Simulation summary

DFT (PBEsol) predicts that Zn2TlNaP2 [#164] has a lowest optical phonon at the zone centre (negative if imaginary) of 40.56 cm⁻¹. PET-OMAD-S (machine-learned potential) gives Rh5RuTi2 [#139] a lowest optical phonon at the zone centre (negative if imaginary) of 109.5 cm⁻¹. MACE-MPA-0 (machine-learned potential) gives In3SiCP2N [#6] a lowest optical phonon at the zone centre (negative if imaginary) of 60.37 cm⁻¹. DFT (PBEsol) predicts that CdMnSSe [Pmm2] has a lowest optical phonon at the zone centre (negative if imaginary) of 39.04 cm⁻¹. PET-OMAD-S (machine-learned potential) predicts that SnZnAl2N4 [#6] has a lowest optical phonon at the zone centre (negative if imaginary) of 106.8 cm⁻¹. rVV10 gives C14H20AgF12N2O2 [#13] a lowest optical phonon at the zone centre (negative if imaginary) of 27.43 cm⁻¹. PET-MAD-S 1.6 (machine-learned potential) gives Zn2Cd2Se3Te [#156] a lowest optical phonon at the zone centre (negative if imaginary) of 27.67 cm⁻¹. PET-OMat-S (machine-learned potential) gives Hg2Cs4AsSb [#38] a lowest optical phonon at the zone centre (negative if imaginary) of -37.19 cm⁻¹.